Computed values

We ran r²SCAN on La2Mg15Al2 (space group R-3m) and found that its λ at the reflectance dip is 480 nm and its dip reflectivity R_dip is 70 %.

We ran r²SCAN on La2Ni3Ga6 (space group P-62m) and found that its λ at the reflectance dip is 560 nm and its dip reflectivity R_dip is 43 %.

When TiCoRuGa (space group F-43m) is calculated with r²SCAN, the λ at the reflectance dip is 520 nm and the dip reflectivity R_dip is 48 %.

We ran r²SCAN on Mg2WB6 (space group P6/mmm) and found that its λ at the reflectance dip is 620 nm and its dip reflectivity R_dip is 26 %.

When Y2HfPt3Si4 (space group P-4m2) is calculated with r²SCAN, the λ at the reflectance dip is 650 nm and the dip reflectivity R_dip is 49 %.

When BaMgAg4In2 (space group R-3m) is calculated with r²SCAN, the λ at the reflectance dip is 560 nm and the dip reflectivity R_dip is 53 %.

When Ba2In4GaSn3 (space group P-4m2) is calculated with r²SCAN, the λ at the reflectance dip is 750 nm and the dip reflectivity R_dip is 56 %.

We ran r2SCAN+rVV10 on SrLa2As3 (space group P-3m1) and found that its λ at the reflectance dip is 550 nm and its dip reflectivity R_dip is 21 %.

We ran r²SCAN on CsCl-type NiGa and found that its λ at the reflectance dip is 630 nm and its dip reflectivity R_dip is 38 %.

We ran r²SCAN on Zr5C4O (space group Immm) and found that its λ at the reflectance dip is 590 nm and its dip reflectivity R_dip is 25 %.

When Heusler ScCu2Ga (space group Fm-3m) is calculated with r²SCAN, the λ at the reflectance dip is 420 nm and the dip reflectivity R_dip is 38 %.

When Mg2AgZn6 (space group C2/m) is calculated with r²SCAN, the λ at the reflectance dip is 580 nm and the dip reflectivity R_dip is 70 %.

When LaCu2Al9 (space group I41/amd) is calculated with r²SCAN, the λ at the reflectance dip is 420 nm and the dip reflectivity R_dip is 69 %.

We ran r²SCAN on fluorite-type LuH2 (space group Fm-3m) and found that its λ at the reflectance dip is 650 nm and its dip reflectivity R_dip is 1 %.

We ran r²SCAN on BaRu2Si2 (space group Fddd) and found that its λ at the reflectance dip is 630 nm and its dip reflectivity R_dip is 41 %.

We ran r2SCAN+rVV10 on Ag5PdTe6 (space group C2/m) and found that its λ at the reflectance dip is 420 nm and its dip reflectivity R_dip is 17 %.

When Y5CuTe4 (space group I4/m) is calculated with r2SCAN+rVV10, the λ at the reflectance dip is 500 nm and the dip reflectivity R_dip is 24 %.

When Hf3Rh2Pd (space group P4/mmm) is calculated with r²SCAN, the λ at the reflectance dip is 460 nm and the dip reflectivity R_dip is 25 %.

We ran r²SCAN on ScCu8Au3 (space group P3m1) and found that its λ at the reflectance dip is 550 nm and its dip reflectivity R_dip is 57 %.

We ran r²SCAN on LaCu2Al4Si (space group Pmm2) and found that its λ at the reflectance dip is 600 nm and its dip reflectivity R_dip is 54 %.

When La3Pd2Zn2Si4 (space group Immm) is calculated with r²SCAN, the λ at the reflectance dip is 650 nm and the dip reflectivity R_dip is 45 %.

When TiTaNb2 (space group P4/mmm) is calculated with r²SCAN, the λ at the reflectance dip is 520 nm and the dip reflectivity R_dip is 46 %.

When ErPt4In (space group F-43m) is calculated with r²SCAN, the λ at the reflectance dip is 700 nm and the dip reflectivity R_dip is 52 %.

We ran r2SCAN+rVV10 on LaSbTe (space group Pnma) and found that its λ at the reflectance dip is 570 nm and its dip reflectivity R_dip is 32 %.

When Hf2WAu (space group P4/mmm) is calculated with r²SCAN, the λ at the reflectance dip is 580 nm and the dip reflectivity R_dip is 44 %.

We ran r²SCAN on Sc3Pd12Cu (space group P4/mmm) and found that its λ at the reflectance dip is 740 nm and its dip reflectivity R_dip is 45 %.

When HfSiP (space group P4/nmm) is calculated with r²SCAN, the λ at the reflectance dip is 680 nm and the dip reflectivity R_dip is 37 %.

When Zr2CuIn (space group P4/mmm) is calculated with r²SCAN, the λ at the reflectance dip is 390 nm and the dip reflectivity R_dip is 42 %.

We ran r2SCAN+rVV10 on Na2Sn3Te6 (space group C2/m) and found that its λ at the reflectance dip is 440 nm and its dip reflectivity R_dip is 32 %.

When CaCrCuAs2 (space group I-4m2) is calculated with r²SCAN, the λ at the reflectance dip is 430 nm and the dip reflectivity R_dip is 33 %.

We ran r²SCAN on TiMoN (space group P4/nmm) and found that its λ at the reflectance dip is 690 nm and its dip reflectivity R_dip is 54 %.

When Sr2Pd5As2 (space group P4/mmm) is calculated with r²SCAN, the λ at the reflectance dip is 600 nm and the dip reflectivity R_dip is 39 %.